LaAlO3 in Imma | DFT-LDA | static relative permittivity (at 0 K): 25
Ca₄Zr₃O₁₀ in P2₁/c, no. 14 | r2SCAN+rVV10 with PBEsol's Born charges and ε∞ (remark: the Ruddlesden-Popper cell can't hold tilts that may lower it) | static relative permittivity (at 0 K): 25
cubic BaSnO₃ in Pm3̄m, no. 221 | r2SCAN+rVV10 with PBEsol's Born charges and ε∞ | static relative permittivity (at 0 K): 18
perovskite TbScO₃ | DFT (PBEsol) | static relative permittivity (at 0 K): 26
GeO₂ in I4₁/amd, no. 141 | DFT-LDA (remark: the same calculation in r2SCAN+rVV10 missed its lab check) | static relative permittivity (at 0 K): 11
orthorhombic LaGaO₃ | DFT (PBEsol) | static relative permittivity (at 0 K): 27
Ba₂HfO₄ in I4/mmm, no. 139 | r2SCAN+rVV10 with PBEsol's Born charges and ε∞ | static relative permittivity (at 0 K): 27
PbHfO3 in R3c | DFT (PBEsol) (remark: not checked against measurements; the cell is polar, so this may be a frozen ferroelectric's response) | static relative permittivity (at 0 K): 75
Ba₄Hf₃O₁₀ in I4/mmm, no. 139 | DFT-LDA (remark: its symmetry isn't settled) | static relative permittivity (at 0 K): 36